First-principles data

PET-OMat-S (machine-learned potential) gives Cu3NiSb3As5 in Pm a volume of 19.7 Å³/atom. PET-OMat-S (machine-learned potential) predicts that Zr2WMo3N6 in P3m1 (biaxially strained by -2% in the (11-20) plane) has a strain-induced change in total energy of 15.98 meV atom⁻¹ and a ⟨σ_∥⟩ (tension positive) of -11.89 GPa. DFT-r2SCAN predicts that HfZrTiN3 in Imm2 (under uniaxial strain of +0.8% in the [100] direction) has a largest Zr–ligand distance in the first coordination shell of 2.301 Å and a mean transverse normal strain of -0.198 %. DFT-PBEsol predicts that SnGe2O6 in C222 has a lowest ω_opt(Γ) (< 0 if imaginary) of -114.6 cm^-1. PET-MAD-S 1.6 (machine-learned potential) gives Hf3Si3N8 in Pm a bulk modulus K of 170 GPa. DFT-PBE gives MgNi6Ge6 in P6/mmm a net magnetic moment μ of 0.00 μB per atom. PET-OMAD-S (machine-learned potential) gives PtAg2 in Fm-3m a volume of 19.6 Å³/atom. revTPSS predicts that Sr2NbSnO6 in I4/m (remark: doubtful: it includes the strain energy of another functional's geometry) has an enthalpy of formation of -2.47 eV atom⁻¹. AM05 predicts that HfNbSe4 in P2/m has a density of electronic states g(E) within roughly 0.2 eV on either side of the Fermi level of 0.434 states/eV per atom. TPSS gives PbTiO3 (lead(II) titanate) in P4/mbm (remark: doubtful: it includes the strain energy of another functional's geometry) a structural energy difference relative to the Pm-3m form of -0.07 meV atom⁻¹. DFT-r2SCAN predicts that CaSnZnO3 in P4mm has a calculated min. direct gap of 0.852 eV. LAK gives CaPbSn2O6 in Amm2 (at a pressure of 8 GPa) a calculated min. direct gap of 3.853 eV. r2SCAN+SOC gives AuCu3-type LaPb3 (+2% equibiaxial strain in (001), other strain components zero) a density of electronic states g(E) within roughly 0.2 eV on either side of the Fermi level of 0.674 states/eV per atom and a ⟨σ_∥⟩ (tension positive) of 1.967 GPa. PET-OMat-S (machine-learned potential) gives Hf2ZrTiO8 in P-42m (biaxially strained by -0.75% in the (001) plane) a strain-induced change in total energy of 1.552 meV atom⁻¹ and a ⟨σ_∥⟩ (tension positive) of -3.099 GPa. HSE06@PBE gives Ge2CO6 in C2 (under +1.5% shear between [010] and [100]) a calculated min. direct gap of 5.800 eV. DFT-PBEsol predicts that ZrNbO4 in P4/mmm (under uniaxial strain of +2.4% in the [001] direction) has a density of electronic states g(E) within roughly 0.2 eV on either side of the Fermi level of 0.761 states/eV per atom. DFT-PBE gives Ga2BAs3 in P3m1 (biaxially strained by +1% in the (0001) plane) a lattice constant a of 3.902 Å, a unit-cell edge length c of 9.521 Å, a mass per unit volume of 4.961 g/cc, an average distance from each atom to its closest neighbor of 2.301 Å, a shortest As nearest-neighbour distance of 2.080 Å and a largest As–ligand distance in the first coordination shell of 2.489 Å. DFT-PBE gives Ta5NbC6 in Pmmm (biaxially strained by +3% in the (001) plane) a largest C–ligand distance in the first coordination shell of 2.309 Å and a strain perpendicular to the (001) plane of -1.638 %. SevenNet-l3i5 (machine-learned potential) gives Bi2MnFeO6 in R3 (-3% biaxial strain in the (0001) plane) a volume of 12.2 Å³/atom. DFT-PBEsol gives InGa4AlP6 in R3 (+2% equibiaxial strain in (0001), other strain components zero) a lowest ω_opt(Γ) (< 0 if imaginary) of 70.66 cm^-1. PBE+U gives CaLaCoO4 in P212121 a largest local spin magnetic moment μ_spin of 1.850 Bohr magnetons. DFT-PBE gives GaAlNP in P3m1 (remark: without LO-TO splitting) a top zone-centre optical mode of 682 cm^-1. DFT-PBEsol predicts that Sn3Sb4 in P63/m has an elastic tensor component C44 of 13.08 GPa. DFT-PBEsol predicts that antifluorite dilithium sulfide in Fm-3m (remark: doubtful) has an elastic tensor component C11 of 86.08 GPa, an elastic tensor component C12 of 20.69 GPa, a Poisson's ratio ν_H in the Hill approximation of 0.187 and a longitudinal sound speed in the polycrystalline material of 7.196 km s⁻¹.